crystal  space group  functional  electronic density of states at the Fermi level N(E<sub>F</sub>) [per eV per atom]
Sn<sub>4</sub>As<sub>3</sub>  R-3m  r²SCAN+rVV10  0.26
Ho<sub>5</sub>Ir<sub>3</sub>  P6<sub>3</sub>/mcm  r2SCAN  0.54
V<sub>4</sub>Mo<sub>2</sub>Al<sub>3</sub>C<sub>3</sub>  C2/c  r2SCAN  0.46
FeNiPt<sub>2</sub>  P4/mmm  r2SCAN  0.98
Ca<sub>5</sub>Ag<sub>4</sub>Al  P4/mmm  r2SCAN  0.63
Sr2ScHfAs4  P2/m  r²SCAN+rVV10  0.31
TiNbGe  P-62m  r2SCAN  0.55
Ba<sub>2</sub>LuReO<sub>6</sub>  Fm-3m  r2SCAN  0.43